Nb₃Zr (Fm3̄m); r2SCAN; volumetric mass density 8.061 g/cm3; mean NN distance 2.914 Å; unit-cell parameter a 6.730 Å; mean bond length between the Zr site and its 8 nearest neighbours 2.914 Å
PdKRb₂Cl₂F₄ (I4/m); r2SCAN; volumetric mass density 3.442 g/cm3; mean NN distance 2.405 Å; unit-cell parameter a 6.405 Å; cell parameter along the c axis 10.90 Å; mean nearest-neighbour distance of F 1.979 Å; mean nearest-neighbour distance of Cl 2.532 Å
MgSiAsP (I2₁2₁2₁); r2SCAN; volumetric mass density 2.977 g/cm3; mean NN distance 2.359 Å; unit-cell parameter a 5.779 Å; b 5.854 Å; cell parameter along the c axis 10.44 Å; mean bond length between the Mg site and its 4 nearest neighbours 2.581 Å
BaGe2Br6 (C2/m); r2SCAN+rVV10; volumetric mass density 4.230 g/cm3; mean NN distance 2.837 Å; unit-cell parameter a 17.02 Å; b 4.275 Å; cell parameter along the c axis 8.254 Å; β angle of the conventional unit cell 95.22 degrees
In₃Au₂CuPd₃Hf₃ (Imm2); r2SCAN; volumetric mass density 12.86 g/cm3; mean NN distance 2.803 Å; unit-cell parameter a 4.649 Å; b 13.94 Å; cell parameter along the c axis 6.599 Å; average nearest-neighbor distance around Cu (CN = 8) 2.805 Å
Mg₂Cd₃SeTe₄ (R3m); r2SCAN; volumetric mass density 4.859 g/cm3; mean NN distance 2.761 Å; unit-cell parameter a 4.554 Å; cell parameter along the c axis 55.66 Å; mean bond length between the Mg site and its 4 nearest neighbours 2.789 Å
Au₃Na₂CsBr₆ (C2/m); r2SCAN; volumetric mass density 4.473 g/cm3; mean NN distance 2.595 Å; unit-cell parameter a 8.359 Å; b 14.12 Å; mean bond length between the Na site and its 6 nearest neighbours 2.971 Å
Sn₄Si₃Ge₃ (Cm); r2SCAN; volumetric mass density 4.902 g/cm3; mean NN distance 2.497 Å; unit-cell parameter a 21.71 Å; b 4.213 Å; cell parameter along the c axis 5.979 Å; β angle of the conventional unit cell 105.7 degrees
Be₂Si₂P₃As (C2); r2SCAN; volumetric mass density 2.919 g/cm3; mean NN distance 2.203 Å; unit-cell parameter a 11.52 Å; b 5.167 Å; cell parameter along the c axis 5.173 Å; β angle of the conventional unit cell 116.5 degrees
CsGaSbH (P3m1); r2SCAN; volumetric mass density 4.726 g/cm3; mean NN distance 2.198 Å; unit-cell parameter a 4.442 Å; cell parameter along the c axis 6.691 Å; mean bond length between the Cs site and its 3 nearest neighbours 2.835 Å
Rh₂Ru₄MoTa (P4/mmm); r2SCAN; volumetric mass density 12.93 g/cm3; mean NN distance 2.683 Å; unit-cell parameter a 5.441 Å; cell parameter along the c axis 3.849 Å; mean bond length between the Mo site and its 12 nearest neighbours 2.699 Å
VRuZr₂N₄ (P3m1); r2SCAN; volumetric mass density 7.525 g/cm3; mean NN distance 2.130 Å; unit-cell parameter a 3.040 Å; cell parameter along the c axis 10.77 Å; mean bond length between the Ru site and its 6 nearest neighbours 2.231 Å
HgCu₂SiSTe₂Se (Cm); r2SCAN; volumetric mass density 6.125 g/cm3; mean NN distance 2.372 Å; unit-cell parameter a 8.411 Å; b 8.414 Å; cell parameter along the c axis 6.946 Å; β angle of the conventional unit cell 127.2 degrees
NiMnCo₂B₂ (Fmm2); r2SCAN; volumetric mass density 7.789 g/cm3; mean NN distance 2.134 Å; average nearest-neighbor distance around Ni (CN = 15) 2.486 Å; average nearest-neighbor distance around Mn (CN = 15) 2.493 Å
SiGeCl₄ (Pmn2₁); HSE06+D3; volumetric mass density 2.207 g/cm3; mean NN distance 2.089 Å; unit-cell parameter a 4.084 Å; b 6.794 Å; cell parameter along the c axis 13.15 Å; average nearest-neighbor distance around Si (CN = 2) 2.033 Å
ZrAg₃KSe₄ (P4̄3m), +0.8% uniaxial strain along [110]; HSE06; volumetric mass density 4.602 g/cm3; mean NN distance 2.663 Å; minimum first-shell distance around Se 2.527 Å; d_max from Se to its first coordination shell 3.129 Å; ⟨ε_⊥⟩ -0.354 %
RhV₃ (Pm3̄n); r2SCAN; volumetric mass density 7.942 g/cm3; mean NN distance 2.443 Å; unit-cell parameter a 4.747 Å; mean bond length between the Rh site and its 12 nearest neighbours 2.653 Å [experimental value: a = 4.784 Å (A15)]
CaCu2In (Fm-3m); r2SCAN; volumetric mass density 6.399 g/cm3; mean NN distance 2.875 Å; unit-cell parameter a 6.640 Å; mean bond length between the Cu site and its 8 nearest neighbours 2.875 Å
Hg₄STe₃ (P3m1); r2SCAN; volumetric mass density 7.631 g/cm3; mean NN distance 2.741 Å; unit-cell parameter a 4.536 Å; cell parameter along the c axis 14.86 Å; mean bond length between the Hg site and its 4 nearest neighbours 2.784 Å
Nb₄V (C2/m); r2SCAN; volumetric mass density 8.201 g/cm3; mean NN distance 2.744 Å; unit-cell parameter a 13.36 Å; b 4.577 Å; cell parameter along the c axis 2.825 Å; β angle of the conventional unit cell 97.97 degrees
NiSi2 (Fm-3m), +1% uniaxial strain along [110]; r2SCAN; volumetric mass density 4.872 g/cm3; mean NN distance 2.331 Å; minimum first-shell distance around Si 2.331 Å; d_max from Si to its first coordination shell 2.337 Å; ⟨ε_⊥⟩ -0.374 % [experimental value: unstrained NiSi2 (cubic, Fm-3m): density = 4.83 g/cm³ (298 K)]
BiInRb₂I₆ (R3̄); r2SCAN; volumetric mass density 4.288 g/cm3; mean NN distance 3.249 Å; unit-cell parameter a 8.931 Å; cell parameter along the c axis 21.12 Å; mean bond length between the Rb site and its 9 nearest neighbours 4.183 Å
Cu₈NiCo (P2/m); r2SCAN; volumetric mass density 9.204 g/cm3; mean NN distance 2.505 Å; unit-cell parameter a 4.343 Å; b 2.507 Å; cell parameter along the c axis 10.47 Å; β angle of the conventional unit cell 97.88 degrees
Al₄PdIr (C2/m); r2SCAN; volumetric mass density 7.828 g/cm3; mean NN distance 2.629 Å; unit-cell parameter a 8.587 Å; b 3.581 Å; cell parameter along the c axis 5.983 Å; β angle of the conventional unit cell 110.3 degrees